{"compound": "amorphous InGaZnO4", "system": "O atom (bonded to 1 Ga and 2 Zn; 3.42 Å from the defect) at interstitial H (charge -1; as a hydroxyl; nearest metals Ga at 2.2 Å, Zn at 2.4 Å, Ga at 2.4 Å, In at 2.9 Å and Ga at 3.0 Å)", "method": "LAK on r2SCAN geometries", "remark": "such values missed their lab check; a learned potential made the glass; metals trap two of the electrons, and in HSE06 such forms are almost never as stable as charge +1; includes a lasting rearrangement of the glass", "¹⁷O C_Q [MHz]": 5.04}